Simulation summary

formula	case	functional	remark	result
GaN(10-10) passivated by one NH$_2$ on each outermost Ga and one H on each outermost N, after replacing 4.1 NH$_2$ per nm² by F	0.99 nm² supercell	r2SCAN+rVV10	-	mean Bader charge before modification of surface Ga bonded to 1 F of the added atoms 1.69 e; post-modification mean Bader charge of surface Ga bound to 1 added F 1.79 e; mean Ga–N back-bond length before modification, for back bonds that stay intact, surface Ga bonded to 1 of the added F 1.954 Å; ⟨d(Ga–N)⟩ of the intact back bonds after modification for surface Ga bonded to 1 of the added F atoms 1.933 Å
a Ge dangling bond (backed by two Ge and one O) near the interface of SiO2 on Ge(001)	0.6 Å into the Ge from interface 1, total charge 0, reaction: Ge• + HCl → Ge-Cl + H	r²SCAN	one path at one site in one model; a route with other bond changes is lower; the released atom ends up bonded, not free; an end point may not be fully relaxed; may include a change elsewhere in the stack; more than one step, with one saddle converged; the path dips below its start; only H's modes are counted; not checked against measurements	vibrational zero-point term in the forward activation barrier for ¹H -0.128 eV; change in forward barrier height due to zero-point energy, deuterated -0.090 eV; ZPE(transition state) − ZPE(final state) for hydrogen -0.108 eV; change in reverse barrier height due to zero-point energy, D case -0.077 eV; zero-point energy contribution to ΔE of reaction, with hydrogen -0.020 eV; zero-point energy correction to the reaction energy, with deuterium -0.014 eV